Calculated properties

formula, system, theory, remark, "overall free-energy barrier ΔG‡ (25 °C, largest climb from the reactants or any earlier minimum) [kJ/mol]", "log10 k (Eyring, per bond, k in s⁻¹, 25 °C, 1 M etchant)"
the aqueous cleavage of the Ga-P bond of Ga(OH)2(H2O)-PH2 (a cluster model of GaP) by HF, "6 further explicit waters, etchant at 1 mol/L, a path on which the metal first binds the new group", LC-ωPBE-D3(BJ)/SMD//B3LYP-D4, "this method missed its lab check; the metal has fewer neighbors than in many solids, so may react far more easily than its film; the metal may hold too few waters; ωB97M-V's barriers on metals are below measured ones", 56.6, 2.9